Simulation summary

Within HSE06, an oxygen-on-nitrogen substitution (O_N) in AlN (charge 0, spin 1/2, about Cs symmetry, nucleus: Al with 1 O at 1.85 Å and 3 N at 1.86 to 1.89 Å, 3.21 Å from the atom with the most spin) (remark: this charge is never the stable one; the isotropic part lacks core polarization) is found to have an isotropic ²⁷Al hyperfine coupling a of 24.3 MHz and an axial ²⁷Al hyperfine coupling b (A∥ = a + 2b) of 1.68 MHz.
An aluminum monovacancy (V_Al) in θ-Al2O3 (charge +2, spin 3/2, on the Al site with 4 O at a mean 1.77 Å, about C1 symmetry, nucleus: Al with 6 O at 1.85 to 2.00 Å, 1.9 Å from the atom with the most spin, mean of 2 alike) was studied in HSE06 (remark: a lower, rearranged state exists; the state is in doubt; the ground state is unsure; the isotropic part lacks core polarization), where its isotropic ²⁷Al hyperfine coupling a equals -7.89 MHz and its axial ²⁷Al hyperfine coupling b (A∥ = a + 2b) equals 0.40 MHz.